Task: estimate the AM05 result for ordered In₀.₅Al₀.₅P₀.₅As₀.₅ (R3m, #160) ((0001) plane strained biaxially by -1%).
Answer: electron effective mass 0.08 m_e

Q: What does r2SCAN+rVV10 give for Al3NSb2 (P3m1) (-2.4% biaxial strain in the (0001) plane) (remark: doubtful)?
A: The density of states at the Fermi level is 0.263 states/eV per atom.